First-principles data

LaPtSn [P63/mmc]; PBE; magnetic moment per atom: 0.00 Bohr magnetons per atom
Ca<sub>2</sub>MnFe<sub>2</sub>O<sub>8</sub> [C2, monoclinic]; r2SCAN; magnetic moment per atom: 0.00 Bohr magnetons per atom
Zr2SnS6 [P-31m]; r²SCAN+rVV10; magnetic moment per atom: 0.00 Bohr magnetons per atom
Cu<sub>2</sub>CdSnTe<sub>4</sub> [I-4, tetragonal]; r²SCAN+rVV10; magnetic moment per atom: 0.00 Bohr magnetons per atom
YMg<sub>2</sub>Rh<sub>5</sub>Bi<sub>2</sub> [R-3m, rhombohedral]; r2SCAN; magnetic moment per atom: 0.00 Bohr magnetons per atom
CoBO<sub>3</sub> [P2<sub>1</sub>/c, monoclinic]; r2SCAN; magnetic moment per atom: 0.00 Bohr magnetons per atom
Y<sub>5</sub>CoB [P4/nmm, tetragonal]; r2SCAN; magnetic moment per atom: 0.00 Bohr magnetons per atom
Rb<sub>2</sub>PtTe<sub>2</sub> [Immm, orthorhombic]; r2SCAN; magnetic moment per atom: 0.00 Bohr magnetons per atom
YMgAl [F-43m, cubic]; r2SCAN; magnetic moment per atom: 0.00 Bohr magnetons per atom
CaUAs<sub>2</sub> [R-3m, rhombohedral]; r2SCAN; magnetic moment per atom: 0.00 Bohr magnetons per atom
Fe8N [I4/mmm]; r2SCAN; magnetic moment per atom: 2.34 Bohr magnetons per atom; vs experiment: saturation moment per atom 2.09 μB (α'')
CaCrRhO4 [Imma]; r²SCAN+U (remark: the magnetic order is undecided); magnetic moment per atom: 0.43 Bohr magnetons per atom
NaSr<sub>2</sub>Zn<sub>2</sub>N<sub>3</sub> [I4/mmm, tetragonal]; r2SCAN; magnetic moment per atom: 0.00 Bohr magnetons per atom
CsRbS [P6<sub>3</sub>/mmc, hexagonal]; r2SCAN; magnetic moment per atom: 0.00 Bohr magnetons per atom
Cr3Si-type Nb<sub>3</sub>Si; r2SCAN; magnetic moment per atom: 0.00 Bohr magnetons per atom
Sb2Te3 [I-43d]; r²SCAN+rVV10; magnetic moment per atom: 0.00 Bohr magnetons per atom